First-principles data

compound, symmetry, case, functional, ionization potential (IP) [eV]
K2CrO4, Pnma, "(001) surface, no spin", r²SCAN, 5.63